| Compound | Symmetry | Functional | Computed band gap [eV] |
|---|---|---|---|
| Cs2NiSb2 | Cmcm | DD-r2SCANH with spin-orbit coupling | 1.35 |
| BeMgCaN2 | C2/m | DFT-HSE06 | 1.98 |
| ordered K0.5Na0.5MgAs | P4mm | r2SCAN+rVV10 | 1.56 |
| orthorhombic As2O5 | - | r2SCAN+rVV10 | 2.67 |
| LiBeGe | P4/nmm | r2SCAN+rVV10 | 0.00 |
| Rb3NO2I2 | P1 | r2SCAN+rVV10 | 3.21 |
| SnMn2S3 | P-3m1 | DFT-HSE06 | 1.39 |
| BiGeAsO6 | P312 | DFT-HSE06 | 4.10 |